First-principles data

Calculations on the gas-phase dissociative electron attachment e⁻ + TiCpCl → TiCp + Cl⁻ with ωB97M-V//ωB97X-D3(BJ) (remark: not checked against measurements; a ground state's spin is unsure) yield a thermochemical threshold energy at 0 K of 1.96 eV.
Calculations on the aqueous cleavage of the Ge-H bond of GeH(SiH3)F-H (a cluster model of SiGe) by F⁻ (3 further explicit waters, etchant at 1 mol/L, associative path) with ωB97M-V/SMD//B3LYP-D4 (remark: this method missed its lab check) yield an electronic energy of the reactant complex relative to the separated reactants of -25.4 kJ/mol, an electronic energy of the first transition state relative to the separated reactants (Ge-O forms and 2 H transfers) of 8.1 kJ/mol, an electronic energy of the intermediate relative to the separated reactants (adduct) of -14.3 kJ/mol, an electronic energy of the second transition state relative to the separated reactants (Ge-F forms, Ge-H breaks and 2 H transfers) of 98.3 kJ/mol and an electronic energy of the product complex relative to the separated reactants of -48.5 kJ/mol.